Simulation summary

At the DFT-HSE06 level, AuPbBi (P3m1, #156) (under biaxial strain of +2% in the (0001) plane) shows a DOS within ~0.2 eV of EF of 0.323 states/eV per atom and a mean Fermi speed of 8.966 10⁵ m/s.
At the DFT-HSE06 level, K2FeSe2 (Ibam, #72) shows an E_f of -1.1 eV per atom.
At the GAM level, Hf4Co2NiPd (Pmm2, #25) (remark: doubtful: it includes the strain energy of another functional's geometry) shows an E_f of -0.2 eV per atom.
At the r2SCAN+D3(BJ) level, SrBi2O4 (C2/m, #12) (at 1 GPa) shows a me* of 0.45 m0.